{"formula": "Ca3 Ni2 Y2", "sg": "P-6m2", "xc": "r2SCAN", "crystal density [g cm⁻³]": 3.12, "energy relative to competing phases [meV atom⁻¹]": 45, "E_coh per atom [eV per atom]": 3.57, "N(E_F) [per eV per atom]": 0.92}
{"formula": "Re3S2Br5", "sg": "R3", "xc": "r2SCAN+rVV10", "formation energy [eV per atom]": -0.5}
{"formula": "melilite-type Y2Be2SiO7", "xc": "r2SCAN", "net spin moment [Bohr magnetons per atom]": 0.0}
{"formula": "O4 Sb1 Y3", "sg": "P4/mmm", "xc": "PBE", "V/N [A^3/atom]": 19}